formula; symmetry; case; method; remark; result
zinc-blende GeSn; -; -; PBEsol; -; "Hill shear modulus 30.38 GPa; Young's modulus (Voigt–Reuss–Hill average) 76.41 GPa; energy per atom referenced to the P-3m1 structure -93.49 meV per atom; Poisson's ratio (Voigt–Reuss–Hill average) 0.257; empirical-model Hv 4.588 GPa; longitudinal wave speed cL in a polycrystal 4.088 km s⁻¹"
chromium phosphide Cr3P; I-42m; biaxially strained by -1% in the (110) plane; PBE; -; "electronic density of states near the Fermi level (within about 0.4 eV) 1.026 states/eV per atom; strain energy 3.536 meV per atom; mean in-plane stress σ∥ (positive = tensile) -4.890 GPa"
magnesium zinc oxide MgZnO2; P3m1; uniaxial strain ∥ [0001]: +2%; PBEsol; -; mean transverse strain ε_trans -0.647 %
hafnium tantalum niobium carbide HfTaNbC3; P3m1; uniaxially strained by -3% along [0001], zero transverse strain; rev-vdW-DF2; -; "electronic density of states near the Fermi level (within about 0.2 eV) 0.251 states/eV per atom; strain energy 18.54 meV per atom; applied uniaxial stress (σ > 0 for tension) -17.66 GPa"
zinc tantalum oxide Zn2Ta2O7; C2/m; -; PBE; without LO-TO splitting; highest optical phonon frequency at Γ 909 cm^-1
GeSc2Se4; -; two-dimensional structure, biaxially strained in plane by -0.75%; vdW-DF-C09; doubtful; ionization potential 5.18 eV
yttrium iodide; -; two-dimensional structure; HSE06; -; calculated direct band gap 4.204 eV
LiNd2AgBi4; P-4m2; -; PET-OMat-S (machine-learned potential); without LO-TO splitting; highest optical phonon frequency at Γ 312 cm^-1
manganese zinc oxide MnZnO2; Pmc21; biaxially strained by -2% in the (001) plane; rigid-ion Morse (force field); -; mean atomic volume 12.5 Å³ per atom
rutile SnO2; P42/mnm; -; PET-MAD-S 1.6 (machine-learned potential); -; lowest zone-center optical phonon frequency (negative if imaginary) 116.5 cm^-1
intermetallic FeCo2Ni; R-3m; -; PBE; -; "Drude plasma energy ħω_p along the c axis 5.579 eV; mean ρ0 × λ over crystal directions 6.793 10⁻¹⁶ Ω m²; basal-plane ρλ 6.472 10⁻¹⁶ Ω m²; ρλ along the c-axis 7.540 10⁻¹⁶ Ω m²"
HfTaNb4N6; Pm; -3.6% uniaxial strain along [010]; r2SCAN; -; "electronic density of states near the Fermi level (within about 0.4 eV) 0.268 states/eV per atom; strain energy 24.52 meV per atom; applied uniaxial stress (σ > 0 for tension) -19.99 GPa"